{"formula": "monoclinic Cs3KLi2Sb2", "sg": "Pm", "xc": "PET-MAD-S 1.6 (machine-learned potential)", "bulk modulus B [GPa]": 13}
{"formula": "rhombohedral As2GeTe4", "sg": "R-3m", "xc": "HISS", "theoretical lowest direct bandgap [eV]": 0.623, "hole conductivity effective mass (directional harmonic mean) [m₀]": 0.177}
{"formula": "trigonal PPd2", "sg": "P31m", "case": "neutral missing P atom (site 2 of 2), 27-atom cell, P-rich", "xc": "AM05", "remark": "doubtful: it includes the strain energy of another functional's geometry", "E_f [eV]": 0.54}
{"formula": "Sr3In3SnGe2H3", "sg": "R3", "xc": "DFT (r2SCAN)", "mean atomic volume [Å³ per atom]": 22.9}